Computed values

compound; space group; case; functional; remark; conductance per unit width in the ballistic limit [G₀/nm]; Sharvin conductance per unit cross section G_Sh/A [×10¹⁵ S/m²]; (G_bal/A)/(G_bal/A)_bulk; conductivity relative to bulk at the same constant relaxation time
Re; P63/mmc; free-standing 1.12 nm thick (0001) film, 5 atomic layers, 300 K, current along [1-100]; r²SCAN; not checked against measurements; 18.3; 1.27; 1.14; 1.28